crystal	method	remark	result
a-Ge<sub>22</sub>Si<sub>14</sub>Te<sub>64</sub>	r2SCAN+rVV10	a learned potential made the glass	ρ 4.924 g/cm³; E 19.3 GPa; mean number of nearest neighbours 2.69; mean bond length 2.601 angstrom; formation energy per atom (E<sub>form</sub>) 0.0367 eV atom⁻¹
a-Ti<sub>0.61</sub>Zr<sub>0.31</sub>Ta<sub>0.08</sub>O<sub>2.04</sub>	r2SCAN+rVV10	a learned potential made the glass	ρ 4.884 g/cm³; E 131 GPa; mean cation coordination number 6.02; mean bond length 2.011 angstrom; formation energy per atom (E<sub>form</sub>) -3.39 eV atom⁻¹
a-Hf<sub>0.49</sub>La<sub>0.27</sub>Zr<sub>0.24</sub>O<sub>1.865</sub>	r2SCAN with HSE06's shift	a learned potential made the glass	calculated E<sub>g</sub> (Tauc) 5.39 eV; RI at 633 nm 2.094
a-La<sub>0.55</sub>Zr<sub>0.31</sub>Nb<sub>0.14</sub>O<sub>1.795</sub>	r2SCAN with HSE06's shift	a learned potential made the glass	calculated E<sub>g</sub> (Tauc) 4.72 eV; RI at 633 nm 2.099
amorphous La49Hf30Y21 oxynitride with 25% N	r2SCAN	a learned potential made the glass	zero-frequency dielectric constant 23.4
amorphous Sn29In28Ga26Si17 oxide	r2SCAN with HSE06's shift	a learned potential made the glass	RI at 633 nm 1.911
a-SiMgO<sub>x</sub>N<sub>y</sub> (Si:Mg = 92:8, O:N = 95:5)	r2SCAN with HSE06's shift	a learned potential made the glass	calculated E<sub>g</sub> (Tauc) 6.92 eV; RI at 633 nm 1.505
amorphous As31Ge6Te56S7	r2SCAN with HSE06's shift	a learned potential made the glass	RI at 1550 nm 4.218
amorphous Si57Al43 oxide	r2SCAN with HSE06's shift	a learned potential made the glass	calculated E<sub>g</sub> (Tauc) 6.53 eV; RI at 633 nm 1.534
a-Ge<sub>29</sub>Sb<sub>30</sub>Se<sub>19</sub>Te<sub>22</sub>	r2SCAN+rVV10	a learned potential made the glass	ρ 5.515 g/cm³; E 29.7 GPa; mean number of nearest neighbours 2.95; mean bond length 2.683 angstrom; formation energy per atom (E<sub>form</sub>) 0.00561 eV atom⁻¹
a-Zr<sub>0.41</sub>Hf<sub>0.32</sub>La<sub>0.27</sub>O<sub>1.865</sub>	r2SCAN with HSE06's shift	a learned potential made the glass	calculated E<sub>g</sub> (Tauc) 5.22 eV; RI at 633 nm 2.117
a-Si<sub>0.58</sub>Sr<sub>0.29</sub>Y<sub>0.13</sub>O<sub>1.645</sub>	r2SCAN	a learned potential made the glass	zero-frequency dielectric constant 8.93
a-Si–H (67 at.% Si and 33 at.% H, mass density 2.074 g cm⁻³)	r2SCAN	a learned potential made the glass	zero-frequency dielectric constant 11.4
a-SiAlLaO<sub>x</sub>N<sub>y</sub> (Si:Al:La = 51:38:11, O:N = 59:41)	r2SCAN+rVV10	a learned potential made the glass	ρ 3.557 g/cm³; E 164 GPa; mean cation coordination number 4.49; mean bond length 1.914 angstrom; formation energy per atom (E<sub>form</sub>) -2.34 eV atom⁻¹
amorphous Al45Si32Na23 oxide	r2SCAN with HSE06's shift	a learned potential made the glass	calculated E<sub>g</sub> (Tauc) 5.86 eV; RI at 633 nm 1.532
a-Al<sub>0.41</sub>B<sub>0.32</sub>Si<sub>0.2</sub>Zn<sub>0.07</sub>O<sub>1.565</sub>	r2SCAN with HSE06's shift	a learned potential made the glass	calculated E<sub>g</sub> (Tauc) 5.99 eV; RI at 633 nm 1.569
a-Al<sub>0.57</sub>Ca<sub>0.43</sub>O<sub>1.285</sub>	r2SCAN with HSE06's shift	a learned potential made the glass	calculated E<sub>g</sub> (Tauc) 5.41 eV; RI at 633 nm 1.700
amorphous Si50Hf40Al10 oxide	r2SCAN with HSE06's shift	a learned potential made the glass	calculated E<sub>g</sub> (Tauc) 6.07 eV; RI at 633 nm 1.714
amorphous Ge38Si25Se37	r2SCAN+rVV10	a learned potential made the glass	ρ 4.165 g/cm³; E 46.9 GPa; mean number of nearest neighbours 3.28; mean bond length 2.407 angstrom; formation energy per atom (E<sub>form</sub>) -0.0739 eV atom⁻¹
a-La<sub>0.44</sub>Ti<sub>0.35</sub>Hf<sub>0.21</sub>O<sub>1.78</sub>	r2SCAN with HSE06's shift	a learned potential made the glass	calculated E<sub>g</sub> (Tauc) 4.54 eV; RI at 633 nm 2.123
a-Si<sub>0.54</sub>P<sub>0.27</sub>Ti<sub>0.19</sub>O<sub>2.135</sub>	r2SCAN+rVV10	a learned potential made the glass	ρ 2.544 g/cm³; E 68.3 GPa; mean cation coordination number 4.21; mean bond length 1.658 angstrom; formation energy per atom (E<sub>form</sub>) -2.84 eV atom⁻¹
a-Al<sub>0.8</sub>Ge<sub>0.2</sub>O<sub>1.6</sub>	r2SCAN with HSE06's shift	a learned potential made the glass	calculated E<sub>g</sub> (Tauc) 4.64 eV; RI at 633 nm 1.709
amorphous Si68Mg32 oxide	r2SCAN with HSE06's shift	a learned potential made the glass	calculated E<sub>g</sub> (Tauc) 6.15 eV; RI at 633 nm 1.540
a-SiYAlO<sub>x</sub>N<sub>y</sub> (Si:Y:Al = 74:17:9, O:N = 31:69)	r2SCAN	a learned potential made the glass	zero-frequency dielectric constant 10.0